Simulation summary

Calculations on TlRbGe₂Cl₆ in C2/c with r²SCAN+rVV10 yield a zz component of the Ge electric-field-gradient tensor in its principal axis system of -11.1 ×10²¹ V/m², an electric field gradient asymmetry η at the germanium nucleus of 0.36, an absolute value of eQV_zz/h at the germanium nucleus of 52.6 MHz and a highest Ge NQR frequency of 8.68 MHz. Calculations on La₄Si₂O₇S₃ in I4₁/amd with r2SCAN yield a dE_g/dP of 14.9 meV/GPa, a calculated band gap volume deformation potential of -1.67 eV, a calculated direct band gap deformation potential ∂E_g,dir/∂ln V of -1.68 eV and a bulk modulus of 113 GPa. Calculations on C₁₃H₁₄Cl₂N₂Pb in P2₁/m with r²SCAN+rVV10 yield a dE_g/dP of -136 meV/GPa, a calculated band gap volume deformation potential of 2.02 eV, a calculated direct band gap deformation potential ∂E_g,dir/∂ln V of 1.90 eV and a bulk modulus of 14.8 GPa. With r²SCAN+rVV10, we obtain for NF₈B in Pbcm an absolute value of eQV_zz/h at the nitrogen nucleus of 0.050 MHz and a highest N NQR frequency of 0.039 MHz. With r²SCAN+U+rVV10, we obtain for Mo₃CsI₃Cl₄ in P3̄1c a Bader partial charge averaged over Cs sites of 0.84 e, a Bader partial charge averaged over Mo sites of 1.04 e, a Bader partial charge averaged over I sites of -0.56 e and a Bader partial charge averaged over Cl sites of -0.57 e. With r²SCAN+rVV10, we obtain for Zn₃SrSb₃ in P6₃/m a resistivity × MFP, worst axis of 57.1 ×10⁻¹⁶ Ω m². Calculations on NiTe₂O₅ in Pnma with r²SCAN+U shifted to the HSE06 gap yield a refractive index at 589 nm for light polarized along a of 2.21, a n (E ∥ b, λ = 589 nm) of 2.27 and a n (E ∥ c, λ = 589 nm) of 2.12. With r2SCAN, we obtain for Pd₂CaNa₂O₆ in C2/m a mean atomic volume of 12.6 Å3/atom. With r2SCAN, we obtain for Pt₂Rh₃V₃ in Pmmm a C11 of 397 GPa, a C12 of 159 GPa, a C13 of 152 GPa, a C22 of 333 GPa, a C23 of 164 GPa and a C33 of 319 GPa. With r2SCAN, we obtain for Np₂PaNaO₈ in C2 an enthalpy of formation of -3.32 eV atom⁻¹. With r2SCAN, we obtain for the 193Ir Mössbauer spectrum of BaMgIr in P4/nmm an isomeric shift of iridium referred to Ir metal of 1.77 mm/s. Calculations on Bi₃TlLi₂S₆ in C2/m with r²SCAN + spin-orbit coupling yield a r2SCAN-calculated gap including spin-orbit effects of 0.19 eV.